{"compound": "tetragonal ordered Ga₀.₂Al₀.₈Sb", "space_group": "I4̄m2, #119", "method": "mBJ", "calculated smallest direct gap [eV]": 1.447, "experimental value": "Ga0.2Al0.8Sb (alloy, F-43m): band gap 1.49 eV (300 K, cast ingot, p-type 8.6e17 to 2.8e18 cm-3, optical)"}
{"compound": "rhombohedral Pb₂HfTiO₆ (lead hafnium titanium oxide)", "space_group": "R3, #146", "system": "lattice fixed to that of Pb₂HfZrO₆", "method": "r²SCAN", "calculated smallest direct gap [eV]": 2.918}
{"compound": "half-Heusler HfPdSn", "space_group": "F4̄3m, #216", "system": "pressurized to 1 GPa", "method": "GGA-PBEsol", "calculated smallest direct gap [eV]": 1.304}
{"compound": "tetragonal Bi₂MoO₆ (bismuth molybdenum oxide)", "space_group": "I4̄2m, #121", "method": "GGA-PBEsol", "calculated smallest direct gap [eV]": 2.840}